Computed values

Sr6Cd2As2S5 (R-3m, no. 166), neutral S vacancy (V_S) by r²SCAN -> change of the net moment by a vacancy 0.00 μB
ilmenite-type MgSnO3 (R-3, no. 148) by r²SCAN -> computed band gap 3.5 eV; vs measured: MgSnO3 (phase not stated): optical gap = 3.38 eV (film, direct allowed, spray-deposited from 1:1 Mg:Sn solution, annealed at 500 C, Tauc plot)
Tb7BiO12 (Pcca, no. 54) by HSE (remark: 4f moments left out) -> magnetic moment 0.0 μB per atom
Ni2ZnGe3 (C2221, no. 20), (110) surface, non-spin-polarized by r²SCAN -> work function 4.7 eV
MnRhBi3 (Cmmm, no. 65) by r2SCAN+rVV10 -> magnetic moment 0.0 μB per atom
ScNbO4 (C2/m, no. 12) by GGA-PBEsol -> mean surface energy of the equilibrium shape 0.72 J/m², share of the equilibrium shape on its main form of face 42 %, flatness of the equilibrium shape 1.04, elongation of the equilibrium shape 1.24, sphericity of the equilibrium shape 0.83, formation energy of a 5 nm particle -3.052 eV per atom
KCu2NbS4 (Ama2, no. 40) by HSE -> formation energy -1.0 eV per atom
Zr3GaC2 (P63/mmc, no. 194) by r²SCAN -> shear modulus 113 GPa, Young's modulus 272 GPa